Computed values

excess fluorine atom in a-Ti42C17N41, individual cell, minimum-energy site, local environment: Ti at 2.06, 2.10, 2.20 Å by r²SCAN (remark: a most stable site has a host atom moved to another place, and a lower one may have been missed; a learned potential made the glass) => vibrational frequency of F in the fixed host (lowest of three modes) 212 cm⁻¹, vibrational frequency of F in the fixed host (middle of three modes) 294 cm⁻¹, vibrational frequency of F in the fixed host (highest of three modes) 408 cm⁻¹